First-principles data

When a TaRh5Ga4(110) slab [P4/mmm, tetragonal] (6.2 Å film) is calculated with DFT (r2SCAN) (remark: doubtful), the DOS near EF (about ±0.2 eV) is 0.627 states/eV per atom.

When Bi_Ge in Mg8SiGe3 [Pm-3m, cubic] (1 in 6) is calculated with DFT (PBEsol), the calculated electronic gap between occupied and empty levels is 0.000 eV.